When Ba₆Mg₆As₅PH₆ in P31m is calculated with HSE06, the ΔE_mix vs. P3m1 BaMgAsH and P3m1 BaMgPH is 0.341 meV atom⁻¹.